Simulation summary

(101)-oriented alpha-cristobalite SiO2 with 4.9 Q3 Si-OH surface sites per nm², band of the O-H stretch of weakly hydrogen-bonded OH bonded to Si (the lower in wavenumber of 2 such; one mode per cell) at the reacting site after the step O-H* + BCl3 → O-BCl2* + HCl, cell area 1.6 nm² / PBEsol (remark: the product may have lower forms) / mean length of the stretching bonds: 0.983 Å
reaction Ni(tmeda)Cl2* → NiCl2* + tmeda* on Ni/Si-terminated NiSi(111) precovered with 2.6 H per nm², 1.54 nm² cell, tmeda: tetramethylethylenediamine / RPBE//rev-vdW-DF2 (remark: an adsorbed state may be short-lived; the path may rise further; only an estimate, as no saddle converged; may be bound too weakly, as this method favours another spin) / activation barrier from the adsorbed reactant: 0.21 eV
(001)-oriented polar orthorhombic Hf0.5Zr0.5O2 (space group Pca2_1) between short-circuited carbon-terminated TiC(111) electrodes, 8 cation planes thick, ordered alloy, rock-salt TiC strained to fit the film, single domain, polarization counted from cubic fluorite / PBEsol on r2SCAN+rVV10 geometries (remark: the same calculation in r2SCAN+rVV10 missed its lab check; an electrode reconstructed; an interface reacted; includes any change in the interface's bonding) / change in the electron barrier on polarization switching (pointing away from the electrode minus toward it): -0.48 eV
α-quartz germanium dioxide (space group P3121), interstitial potassium (K_i) / DD-RSH-CAM (remark: a lower state may be missing; this method missed its lab check on levels) / zero phonon line (hole capture at charge 0): 8.15 eV / relaxation energy (hole capture at charge 0): 2.15 eV / mean phonon energy (hole capture at charge 0): 65 meV / lower bound on the Huang Rhys factor (hole capture at charge 0): 33.0 / classical barrier to nonradiative capture (hole capture at charge 0): 4.19 eV / emission peak if radiative (hole capture at charge 0): 6.00 eV
η2-CuAl(001) (Al/Cu-terminated, axes b < c < a) with an OH adlayer, surface cell area 1.23 nm² / r2SCAN+rVV10//rev-vdW-DF2 (remark: not checked against measurements; the surface itself rearranges; lies above a mixture of thinner and denser layers in rev-vdW-DF2) / mean formation energy per adsorbate (2.4 per nm², against H2O(g) and H2(g)): -1.50 eV
BP (boron phosphide) (space group F-43m), decohesion between adjacent (111) planes, interlayer spacing 1.96 Å at the cut, B termination on one face and P on the other / r2SCAN (remark: on a k-mesh that may miss the band edges) / calculated band gap (at a rigid opening of 0.15 Å): 1.39 eV / calculated band gap (at a rigid opening of 0.3 Å): 1.36 eV / calculated band gap (at a rigid opening of 0.45 Å): 1.31 eV / calculated band gap (at a rigid opening of 0.53 Å): 1.28 eV / calculated band gap (at a rigid opening of 0.6 Å): 1.24 eV / calculated band gap (at a rigid opening of 0.8 Å): 1.09 eV
Mo (molybdenum) (space group Im-3m), substitutional Cu-S pair (both on Mo sites), 108-site supercell, r = 2.36 Å, lattice-site spacing 2.73 Å, no neighbours of the host in common / r2SCAN / change in the relaxation volume on pairing: 1.4 Å³ / largest displacement of a host atom: 0.07 Å / Bader charge of Cu: -0.27 e / shortest Cu-Mo distance: 2.65 Å / displacement of Cu off the lattice site: 0.12 Å / Bader charge of S: -0.98 e
(111)A-oriented GaAs with a clean 2×2 surface, reaction PH2C(CH3)3(g) → PHC(CH3)3* + H* (dissociative adsorption; PHC(CH3)3 goes to the Ga atom and H to the As atom) at two bonded surface atoms (bare Ga and bare As), 1.66 nm² surface cell / HSE06-D3(BJ)//r2SCAN+rVV10 (remark: not checked against measurements) / adsorption energy before reaction (negative if bound): -1.09 eV / reaction energy (from the separated reactants to the product): -0.57 eV
atomic O adsorbed on Al-terminated Ni2Al3(10-11) / RPBE//rev-vdW-DF2 (remark: the same calculation in rev-vdW-DF2 missed its lab check) / formation energy (against H2O(g) and H2(g)): -1.77 eV
a-InGaO (In:Ga = 1:1), O atom (bonded to 2 In and 1 Ga; to 2 In and 2 Ga without the defect; 2.76 Å from the defect) at an O vacancy (charge 0; the missing O was bonded to 3 In and 1 Ga; nearest metals In at 1.6 Å, In at 2.0 Å, Ga at 2.4 Å, In at 2.4 Å and In at 3.7 Å) / r2SCAN (remark: not checked against measurements; a learned potential made the glass; with the core hole its sign may differ) / initial-state O 1s binding-energy shift (relative to its element's mean in the defect-free film): 0.22 eV / initial-state O 1s binding-energy shift (relative to the same atom without the defect): 0.08 eV
OH adsorbed on a (211) iridium surface already carrying 1.6 ethylcyclopentadienyl ligands per square nanometer, surface cell area 1.82 nm² / RPBE//rev-vdW-DF2 (remark: the same calculation in rev-vdW-DF2 missed its lab check on clean surfaces; the clean surface's cell may differ in width) / change in adsorption energy from the clean surface (positive if weaker): 0.10 eV
hcp-Ru STGB (11-23)[1-100] with Cl solute, solute swapped for a Ru atom 1.7 Å from the plane of the boundary, one per 0.83 nm² of boundary area / r2SCAN (remark: this method missed its lab check) / segregation energy from a substitutional site in bulk Ru (negative if bound): -1.42 eV
AlEt3 adsorbed on bare In0.5Ga0.5As(110), coverage 0.69 per nm², intact / r2SCAN+rVV10 (remark: the alloy is an ordered stand-in) / shortest bond from adsorbate Al to surface As: 2.52 Å / shortest bond from adsorbate C to surface Ga: 2.07 Å / largest change in Al-C bond length on adsorption: 0.353 Å
hexagonal La2O3 (space group P-3m1), Al on La's site next to Si on La's site, charge -1, C1 symmetry, local vibrational mode: the 4th highest of 7, mainly a stretch of O-Al / r2SCAN (remark: the structure may be metastable in r2SCAN) / share of the mode's kinetic energy (on an O 1.79 Å from the defect's Al): 0.51 / share of the mode's kinetic energy (on the defect's Al): 0.35 / share of the mode's kinetic energy (on an O 1.80 Å from the defect's Al): 0.04 / share of the mode's kinetic energy (on an O 1.82 Å from the defect's Al): 0.02 / angle of the motion from the c axis (for the defect's Al): 89 degrees
prereaction complex for the ligand exchange Si(CH3)3(OCH3)(g) + Al(CH3)3(g) → Si(CH3)4(g) + Al(CH3O)(CH3)2(g), spin singlet / PW6B95-D3(BJ)//ωB97X-D3(BJ) (remark: not checked against measurements) / enthalpy at 298 K relative to the separated reactants: -82.3 kJ/mol
interstitial H in amorphous Al-Sn-Zn oxide (Al:Sn:Zn = 1:2:4) / HSE06 (remark: a learned potential made the glass; not checked against measurements; some of its traps are shallow in r2SCAN, and may ionise in a larger cell) / standard deviation over sites of the energy as a hydroxyl beside two trapped electrons less that as a hydride (charge -1): 0.41 eV